{"compound": "BiPbO2F", "space_group": "P21/m, #11", "system": "uniaxial [001] strain of -0.75%", "method": "r2SCAN meta-GGA", "remark": "without LO-TO splitting", "ω_max(Γ) [cm⁻¹]": 484}